Computed values

crystal, system, theory, remark, ΔE_mix vs. isostructural 2D TaMoTe4 and 2D TaMoSe4 [meV per atom]
MoTaTe2Se2, 2D slab, WC, doubtful: it includes the strain energy of another functional's geometry, 1.871
MoTaTe3Se, 2D slab, PBEsol+SOC, doubtful: it includes the strain energy of another functional's geometry, 16.91